According to SevenNet-0 (machine-learned potential), BaMnAu2 (P4/mmm) (+0.5% biaxial strain in the (110) plane) has an E_strain of 0.216 meV atom⁻¹ and a ⟨σ∥⟩ (tension positive) of 0.284 GPa.
According to PET-OMat-S (machine-learned potential), AgCu2Al3 (P2/m) (+2.25% shear strain between [100] and [010]) has an E_strain of 0.833 meV atom⁻¹ and a shear stress σs of 0.826 GPa.